formula; symmetry; case; theory; remark; result
SrZn2Al5; Immm; Cd substituting for Al (7-fold site), 1 in 20; r2SCAN; -; N(E) within ~0.4 eV of EF 0.250 states/eV per atom
NbRh; P4/mmm, No. 123; Sb_Rh center, 1 out of 16; r2SCAN; -; N(E) within ~0.4 eV of EF 0.759 states/eV per atom
Sr2RuFeO6; C2/m, No. 12; V_Fe^0 center, periodic cell with 40 atoms; PBEsol; doubtful: the moment doesn't fit the electron count, so bands are partly filled on this k-mesh; "N(E) within ~0.4 eV of EF 0.478 states/eV per atom; spin polarization near EF 8.19 %; net spin magnetisation per cell 11.85 Bohr magnetons; maximum site-projected spin moment 2.986 Bohr magnetons"
PtAu; P63/mmc; -; LDA; -; N(E) within ~0.4 eV of EF 0.746 states/eV per atom
Ca3Pd2; R-3, No. 148; -; HSE06; -; N(E) within ~0.4 eV of EF 0.361 states/eV per atom
HfTa3C2As2; P3m1, No. 156; V_C^0 center (next to 3 Hf and 3 Ta), periodic cell with 32 atoms; rev-vdW-DF2; -; N(E) within ~0.4 eV of EF 0.340 states/eV per atom
Sr2Rh4Sn3Sb; P-4m2, No. 115; V_Sn^0 center (4-fold site), periodic cell with 30 atoms; HSE06; -; N(E) within ~0.4 eV of EF 0.435 states/eV per atom
Zr4O; Pm-3m, No. 221; V_Zr^0 center (14-fold site), periodic cell with 40 atoms; HSE06; -; N(E) within ~0.4 eV of EF 0.615 states/eV per atom
LaCo2; P6/mmm; Ce substituting for La, 1 in 8; PBEsol; doubtful; "N(E) within ~0.4 eV of EF 1.312 states/eV per atom; spin polarization near EF -48.86 %; net spin magnetisation per cell 9.025 Bohr magnetons; maximum site-projected spin moment 0.717 Bohr magnetons"
Sc6RuTe2; P31m, No. 157; -; optPBE-vdW; -; N(E) within ~0.4 eV of EF 0.996 states/eV per atom
Ni3Si4; R-3m, No. 166; Al_Si center (6-fold site), 1 out of 16; HISS; -; N(E) within ~0.4 eV of EF 0.223 states/eV per atom
MnCo2Al; Fm-3m, No. 225; -; PBEsol; -; "N(E) within ~0.4 eV of EF 0.716 states/eV per atom; spin polarization near EF 68.53 %; maximum site-projected spin moment 2.589 Bohr magnetons"
Cu3AsS4; P-43m, No. 215; Sn_As center, 1 out of 4; r2SCAN; -; N(E) within ~0.4 eV of EF 0.371 states/eV per atom
Ta2CN; P-6m2; S substituting for C, 1 in 8; PBEsol; -; N(E) within ~0.4 eV of EF 0.437 states/eV per atom
Hf2ZrTaS8; P2/m; La substituting for Hf (site 1 of 2), 1 in 4; rev-vdW-DF2; -; N(E) within ~0.4 eV of EF 0.384 states/eV per atom
Cu2O3; Cmmm, No. 65; Cu_i^0 center, periodic cell with 30 atoms; r2SCAN; -; "N(E) within ~0.4 eV of EF 0.391 states/eV per atom; spin polarization near EF -22.88 %; net spin magnetisation per cell 8.053 Bohr magnetons; maximum site-projected spin moment 0.741 Bohr magnetons"
NaPd3Ge2; Imma, No. 74; Co_Pd center (site 2 of 2), 1 out of 18; HSE06; -; N(E) within ~0.4 eV of EF 0.201 states/eV per atom
Sc3Ru2Ga; P4/mmm, No. 123; -; TM; -; N(E) within ~0.4 eV of EF 0.495 states/eV per atom
YScCTe; P63mc, No. 186; C_i^0 center, periodic cell with 32 atoms; AM05; -; N(E) within ~0.4 eV of EF 0.287 states/eV per atom
TaNb3N5; Cm, No. 8; -; r2SCAN; -; "N(E) within ~0.4 eV of EF 0.209 states/eV per atom; Ta4N5–Nb4N5 mixing energy (I4/m endmembers as reference) -8.345 meV atom⁻¹"
ZrPt2Se6; P-3m1, No. 164; Ta_Zr center, 1 out of 4; rev-vdW-DF2; -; N(E) within ~0.4 eV of EF 0.267 states/eV per atom
Ca3Cu4Ga4; I-43m, No. 217; Pt_Cu center, 1 out of 16; PBEsol; -; N(E) within ~0.4 eV of EF 0.459 states/eV per atom
Cs2WClBr5; I4mm; K substituting for Cs, 1 in 8; SCAN+rVV10; -; N(E) within ~0.4 eV of EF 0.841 states/eV per atom
ZnIn5Te8; C2, No. 5; V_Te^0 center (site 4 of 4), periodic cell with 28 atoms; BEEF-vdW; -; N(E) within ~0.4 eV of EF 0.098 states/eV per atom
Ta8Se3S; I4mm, No. 107; -; r²SCAN+D3(BJ); -; "N(E) within ~0.4 eV of EF 0.535 states/eV per atom; Ta2Se–Ta2S mixing energy (P4/nmm endmembers as reference) 3.410 meV atom⁻¹"
TiAu4; I4/m, No. 87; Hf_Au center, 25% Hf doping; r²SCAN+SOC; -; N(E) within ~0.4 eV of EF 0.687 states/eV per atom
Y2AuAg3; P4mm, No. 99; Ca_Y center (next to 6 Ag and 4 Au), 1 out of 8; HSE06; -; N(E) within ~0.4 eV of EF 0.308 states/eV per atom
AlB2-type YSi2; -; Na_Si center, 2.78% Na doping; r2SCAN; -; N(E) within ~0.4 eV of EF 0.491 states/eV per atom
SrScPd2Al; I-4m2, No. 119; O_i^0 center, periodic cell with 25 atoms; PBEsol; -; N(E) within ~0.4 eV of EF 0.626 states/eV per atom
L11 PtCu; -; -; MS-B86bl; -; N(E) within ~0.4 eV of EF 0.532 states/eV per atom
Ir3Zn; I4/mmm; -; PBEsol; -; N(E) within ~0.4 eV of EF 0.619 states/eV per atom
L12 TiIr3; Pm-3m, No. 221; La_Ti center, 1 out of 8; PBEsol; -; N(E) within ~0.4 eV of EF 0.762 states/eV per atom